1. amorphous In-Ga-Zn oxide (In:Ga:Zn = 1:4:1), Ga atom (bonded to 4 O; 2.90 Å from the defect) at an O vacancy holding one H (charge -1; as H on metal; the missing O was bonded to 2 Ga and 1 Zn; nearest metals Zn at 1.6 Å, Ga at 1.7 Å, Ga at 1.9 Å, Ga at 3.2 Å and Ga at 3.2 Å): LAK on r2SCAN geometries (remark: such values missed their lab check; a learned potential made the glass; metals trap two of the electrons, and in HSE06 such forms are almost never as stable as charge +1) quadrupole interaction constant C_Q of the ⁷¹Ga nucleus -22.5 MHz
2. amorphous Ga-Zn oxide (Ga:Zn = 2:1), Ga atom (bonded to 4 O; 3.69 Å from the defect) at interstitial H (charge -1; as H on metal; nearest metals Ga at 1.6 Å, Zn at 1.8 Å, Ga at 2.9 Å, Ga at 3.2 Å and Zn at 3.2 Å): HSE06 on r2SCAN geometries (remark: such values missed their lab check; a learned potential made the glass; usually not the lowest form at this charge) quadrupole interaction constant C_Q of the ⁷¹Ga nucleus 16.1 MHz
3. Ga$_{2}$O$_{3}$ (amorphous), Ga atom (bonded to 5 O; to 4 O without the defect; 3.53 Å from the defect) at interstitial H (charge -1; as H on metal; nearest metals Ga at 1.5 Å, Ga at 2.4 Å, Ga at 3.1 Å, Ga at 3.2 Å and Ga at 3.3 Å): r²SCAN (remark: such values missed their lab check; a learned potential made the glass; usually not the lowest form at this charge) quadrupole interaction constant C_Q of the ⁷¹Ga nucleus -14.4 MHz, η$_{Q}$ 0.49
4. amorphous In-Ga oxide (In:Ga = 2:1), Ga atom (bonded to 5 O; 3.88 Å from the defect) at an O vacancy (charge +2; the missing O was bonded to 4 In; nearest metals In at 2.2 Å, In at 2.4 Å, In at 2.6 Å, In at 2.7 Å and In at 3.5 Å): HSE06 on r2SCAN geometries (remark: such values missed their lab check; a learned potential made the glass) quadrupole interaction constant C_Q of the ⁷¹Ga nucleus 6.4 MHz
5. amorphous ternary oxide containing indium and gallium in a mole ratio of 1 to 5, Ga atom (bonded to 5 O; to 4 O without the defect; 3.03 Å from the defect) at an O vacancy holding one H (charge +1; as H on metal; the missing O was bonded to 1 In and 2 Ga; nearest metals Ga at 1.8 Å, In at 2.3 Å, Ga at 3.0 Å, Ga at 3.6 Å and Ga at 3.7 Å): LAK on r2SCAN geometries (remark: such values missed their lab check; a learned potential made the glass; includes a lasting rearrangement of the glass) quadrupole interaction constant C_Q of the ⁷¹Ga nucleus -26.1 MHz
6. amorphous In-Ga-Zn oxide (In:Ga:Zn = 2:3:1), Ga atom (bonded to 4 O; 2.61 Å from the defect) at interstitial H (charge +1; as a hydroxyl; nearest metals Ga at 2.3 Å, Ga at 2.6 Å, In at 2.6 Å, In at 3.0 Å and Ga at 3.0 Å): r²SCAN (remark: such values missed their lab check; a learned potential made the glass) quadrupole interaction constant C_Q of the ⁷¹Ga nucleus 9.1 MHz, η$_{Q}$ 0.44
7. amorphous ternary oxide containing gallium and zinc in a mole ratio of 1 to 1, Ga atom (bonded to 4 O at 1.82 to 1.85 Å), melt-quench model no. 8, without defects: r2SCAN with semicore states (remark: such values missed their lab check; a learned potential made the glass; the sign means little, as η is near 1) quadrupole interaction constant C_Q of the ⁷¹Ga nucleus -13.5 MHz
8. amorphous ternary oxide containing gallium and zinc in a mole ratio of 5 to 1, Ga atom (bonded to 5 O at 1.81 to 2.13 Å), melt-quench model no. 4, without defects: LAK on r2SCAN geometries (remark: such values missed their lab check; a learned potential made the glass) quadrupole interaction constant C_Q of the ⁷¹Ga nucleus 20.2 MHz
9. amorphous ternary oxide containing indium and gallium in a mole ratio of 1 to 1, Ga atom (bonded to 4 O; 3.73 Å from the defect) at an O vacancy holding one H (charge -1; as H on metal; the missing O was bonded to 1 In and 2 Ga; nearest metals Ga at 1.6 Å, Ga at 1.6 Å, In at 2.3 Å, In at 3.4 Å and Ga at 3.6 Å): r²SCAN (remark: such values missed their lab check; a learned potential made the glass; metals trap two of the electrons, and in HSE06 such forms are almost never as stable as charge +1) quadrupole interaction constant C_Q of the ⁷¹Ga nucleus 22.9 MHz, η$_{Q}$ 0.50
10. amorphous In-Ga oxide (In:Ga = 1:2), Ga atom (bonded to 5 O; 3.28 Å from the defect) at an O vacancy holding one H (charge -1; as H on metal; the missing O was bonded to 3 Ga; nearest metals Ga at 1.9 Å, Ga at 2.1 Å, Ga at 2.4 Å, Ga at 2.7 Å and Ga at 3.4 Å): HSE06 on r2SCAN geometries (remark: such values missed their lab check; a learned potential made the glass; it may ionize in a larger cell; metals trap two of the electrons, and in HSE06 such forms are almost never as stable as charge +1) quadrupole interaction constant C_Q of the ⁷¹Ga nucleus 22.0 MHz
11. amorphous ternary oxide containing gallium and zinc in a mole ratio of 1 to 2, Ga atom (bonded to 4 O; 3.04 Å from the defect) at an O vacancy (charge 0; the missing O was bonded to 1 Ga and 2 Zn; nearest metals Ga at 1.5 Å, Zn at 1.5 Å, Zn at 1.9 Å, Ga at 3.0 Å and Zn at 3.3 Å): r²SCAN (remark: such values missed their lab check; a learned potential made the glass) quadrupole interaction constant C_Q of the ⁷¹Ga nucleus -8.1 MHz, η$_{Q}$ 0.81
12. amorphous oxide with a metal composition of In:Ga:Zn = 1:2:1, Ga atom (bonded to 4 O at 1.81 to 1.85 Å), melt-quench model no. 7, without defects: r2SCAN with semicore states (remark: such values missed their lab check; a learned potential made the glass) quadrupole interaction constant C_Q of the ⁷¹Ga nucleus -20.2 MHz
13. amorphous oxide with a metal composition of In:Ga:Zn = 1:3:6, Ga atom (bonded to 4 O; 3.28 Å from the defect) at an O vacancy holding one H (charge -1; as H on metal; the missing O was bonded to 1 Ga and 3 Zn; nearest metals Zn at 1.5 Å, Ga at 1.7 Å, Zn at 2.0 Å, Zn at 2.3 Å and Ga at 3.5 Å): r²SCAN (remark: such values missed their lab check; a learned potential made the glass; metals trap two of the electrons, and in HSE06 such forms are almost never as stable as charge +1) quadrupole interaction constant C_Q of the ⁷¹Ga nucleus -12.5 MHz, η$_{Q}$ 0.41
14. amorphous In-Ga-Zn oxide (In:Ga:Zn = 3:2:1), Ga atom (bonded to 4 O at 1.82 to 1.88 Å), defect-free, quenched sample 4: r2SCAN with semicore states (remark: such values missed their lab check; a learned potential made the glass) quadrupole interaction constant C_Q of the ⁷¹Ga nucleus 10.9 MHz
15. amorphous oxide with a metal composition of In:Ga:Zn = 3:1:1, Ga atom (bonded to 5 O at 1.82 to 2.14 Å), melt-quench model no. 7, without defects: LAK on r2SCAN geometries (remark: such values missed their lab check; a learned potential made the glass) quadrupole interaction constant C_Q of the ⁷¹Ga nucleus -28.9 MHz
16. amorphous ternary oxide containing gallium and zinc in a mole ratio of 1 to 5, Ga atom (bonded to 4 O; 3.97 Å from the defect) at an O vacancy (charge 0; the missing O was bonded to 4 Zn; nearest metals Zn at 1.5 Å, Zn at 1.8 Å, Zn at 1.9 Å, Zn at 2.5 Å and Zn at 3.3 Å): LAK on r2SCAN geometries (remark: such values missed their lab check; a learned potential made the glass) quadrupole interaction constant C_Q of the ⁷¹Ga nucleus -9.7 MHz